DFT results

- CoNi3B2 in Fmm2: TPSS density of states within about 0.2 eV of the Fermi energy 0.658 states/eV per atom, degree of spin polarisation around E$_{F}$ -14.45 %, maximum local spin moment 0.960 Bohr magnetons